Computed values

low-density amorphous InGaZnO4 (5.53 g/cm³), O atom (bonded to 1 In and 2 Zn; 3.11 Å from the defect) at interstitial H (charge -1; as H on metal; nearest metals In at 1.8 Å, In at 2.1 Å, Zn at 2.9 Å, In at 3.4 Å and In at 3.5 Å)
functional: LAK on r2SCAN geometries
remark: such values missed their lab check; a learned potential made the glass; usually not the lowest form at this charge
oxygen-17 quadrupolar coupling C_Q: 4.18 MHz